First-principles data

formula & case & theory & remark & binding energy E$_b$ of the bismuth 4f7/2 level with respect to the vacuum level on a scale anchored to one measured peak [eV] \\
\hline
gaseous tris(dimethylamido)bismuth (Bi(NMe2)3) & Bi atom (bonded to 3 N), isolated molecule & r2SCAN ΔSCF on r2SCAN+rVV10 geometries & its lab check passed, but lacked some of these elements; its calibration, in a metal, may not carry over & 163.76 \\
gaseous trimethylbismuth (BiMe3) & Bi atom (bonded to 3 C), isolated molecule & PBEsol ΔSCF on r2SCAN+rVV10 geometries & its lab check passed, but lacked some of these elements; its calibration, in a metal, may not carry over & 163.43 \\